Simulation summary

| Compound | Symmetry | Method | Remark | ΔEf [eV per atom] |
|---|---|---|---|---|
| V2NiAl2B2 | Cmmm | DFT (r2SCAN) | doubtful: it includes the strain energy of another functional's geometry | -0.66 |
| silver metagermanate (Ag2GeO3) | Imm2 | hybrid DFT (HSE06) | doubtful: it relaxed to a cell whose proportions differ from the given one's by over 8% | -0.80 |
| SnGeC4 | P-3m1 | DFT-PBEsol | - | 0.62 |
| InC4O2F2 | P-1 | SOGGA | doubtful: it includes the strain energy of another functional's geometry | -0.77 |
| Ba2CoAu | R3m | DFT-PBEsol | - | -0.11 |
| ZrTi2Nb6 | C2/m | PET-OMat-S (machine-learned potential) | - | 0.04 |
| Ba2WTiO6 | Fm-3m | hybrid DFT (HSE06) | - | -2.78 |
| Ti3TaAl2N2 | P-6m2 | DFT-PBEsol | - | -1.19 |
| Ti3S4Te2 | P3m1 | HSE06+D3(BJ) | doubtful: it includes the strain energy of another functional's geometry | -1.30 |
| Mg2Co2Si3 | C2/m | PET-OMat-S (machine-learned potential) | - | -0.37 |
| Ag8In3Bi | R3m | AM05 | doubtful: it includes the strain energy of another functional's geometry | 0.01 |
| P2S7 | P-1 | PET-OMAD-S+D3(BJ) (machine-learned potential) | - | -0.26 |
| C10H8Br2Cl2Bi2Pt | P-1 | r2SCAN+D3(BJ) | - | 0.09 |
| Ba2SrIrSe6 | Fm-3m | DFT (LDA) | doubtful: it includes the strain energy of another functional's geometry | -1.00 |
| BAl3P3As | P3m1 | r2SCAN+D3(BJ) | - | -0.39 |
| C18H12CuS12 | P-1 | r2SCAN+SOC | doubtful: it includes the strain energy of another functional's geometry | 0.04 |
| InGaB2N4 | I-42m | RPA@r2SCAN | - | -0.28 |
| Sr4Pd3Au5Sn2Ge6 | Fmm2 | hybrid DFT (HSE06) | doubtful: it includes the strain energy of another functional's geometry | -0.60 |
| AgZn5 | F-43m | SOGGA | - | 0.02 |
| Cs2FeSe2O6 | R-3m | DFT-PBEsol | - | -1.22 |
| ZrPd2Si3 | I4/mmm | DFT (LDA) | doubtful: it includes the strain energy of another functional's geometry | -0.66 |
| Mo3Pd | Pm-3n | SevenNet-0 (machine-learned potential) | - | -0.05 |
| NbW2MoSe8 | P3m1 | DFT (r2SCAN) | doubtful: it includes the strain energy of another functional's geometry | -0.72 |
| CuCdAlSe3 | Cm | DFT (LDA) | doubtful: it includes the strain energy of another functional's geometry | -0.56 |